Crystal & Space group & System & Method & Calculated direct gap Eg,dir [eV] \\
\hline
SnGe8Si3 & Pmm2 & - & r²SCAN & 0.355 \\
AgLu4LaS8 & R3m & - & LC-ωPBE & 7.802 \\
SrBaRbO6Br & R3m & constrained to the RbBaSrO6I lattice & GW (G0W0 from PBE) & 2.988 \\
Al2ScN3 & I-4m2 & pressurized to 2.5 GPa & DD-r2SCANH & 4.167 \\
Sn2CN4 & Aea2 & -1.2% uniaxial strain along [001] & r²SCAN & 2.241 \\
BaMg2AsSb & P3m1 & - & r2SCANh & 1.881 \\
RuZrTe & F-43m & uniaxially strained by +2.4% along [111] & LDA & 1.119 \\
CsC & P-62m & - & DD-PBE0 & 5.611 \\
CdI2-type HfS2 & - & pressurized to 6 GPa & B3LYP & 2.872 \\
Ca2PF & Pmmn & +3% (001) biaxial strain & MS1 & 1.845 \\
Pb4Mg3S7 & R-3m & - & HSE06 & 1.379 \\
ordered Ga0.25Al0.75P & P3m1 & constrained to the GaAl3As4 lattice & PBEsol & 1.382 \\
AgNaF6 & R-3m & pressurized to 1.5 GPa & LDA & 1.313 \\
ZnMg2S3 & P63/mcm & constrained to the Mg2ZnSe3 lattice & PBEsol & 1.991 \\
PbSrSO6 & P312 & - & SCAN0 & 4.079 \\
BaCaTe2 & R-3m & - & r2SCANh & 3.081 \\